DFT results

* LiV2F6 (space group R3): r²SCAN+U density 3.51 g/cc, energy above the convex hull of competing phases 39 meV/atom
* Sc3ZrAs3S (space group P4/mmm): r²SCAN density 5.06 g/cc, cohesive energy per atom 5.33 eV per atom, density of states at the Fermi energy 0.335 per eV per atom